r²SCAN+rVV10 run on CdMe2 adsorbed on bare Cu(111), coverage 1.14 per nm², intact (remark: at best metastable, as a reacted form is lower in r2SCAN+rVV10) finished: shortest interfacial Cd-Cu bond, adsorbate Cd to substrate Cu = 2.76 Å, largest change in cadmium-carbon bond length on adsorption = 0.056 Å